First-principles data

With PBE+rVV10L, we obtain for a sheet of SnCuO2 in Cm (2 layers) (remark: doubtful: it includes the strain energy of another functional's geometry) a cleavage energy of 0.42 J/m2.